Simulation summary

When p-type conduction in CaSrBa$_{2}$Se$_{4}$ (No. 10) is calculated with r²SCAN+SOC, the S at carrier concentration 1e+18 cm⁻³ and T = 300 K is 500 uV/K, the S at carrier concentration 1e+19 cm⁻³ and T = 300 K is 307 uV/K, the S at carrier concentration 1e+20 cm⁻³ and T = 300 K is 140 uV/K and the S at carrier concentration 1e+21 cm⁻³ and T = 300 K is 46 uV/K.
We ran HSE06+SOC on conduction electrons in aluminium selenide (Al$_{2}$Se$_{3}$) (No. 9) and found that its S at carrier concentration 1e+18 cm⁻³ and T = 300 K is -307 uV/K, its S at carrier concentration 1e+19 cm⁻³ and T = 300 K is -132 uV/K, its S at carrier concentration 1e+20 cm⁻³ and T = 300 K is -89 uV/K and its S at carrier concentration 1e+21 cm⁻³ and T = 300 K is -44 uV/K.
We ran r²SCAN+SOC on p-type conduction in MgCa$_{2}$AsP (No. 36) and found that its S at carrier concentration 1e+18 cm⁻³ and T = 300 K is 518 uV/K, its S at carrier concentration 1e+19 cm⁻³ and T = 300 K is 324 uV/K, its S at carrier concentration 1e+20 cm⁻³ and T = 300 K is 158 uV/K and its S at carrier concentration 1e+21 cm⁻³ and T = 300 K is 62 uV/K.
When conduction electrons in NASICON-type RbSn$_{2}$P$_{3}$O$_{12}$ is calculated with r²SCAN+SOC, the S at carrier concentration 1e+18 cm⁻³ and T = 300 K is -410 uV/K, the S at carrier concentration 1e+19 cm⁻³ and T = 300 K is -219 uV/K and the S at carrier concentration 1e+20 cm⁻³ and T = 300 K is -72 uV/K.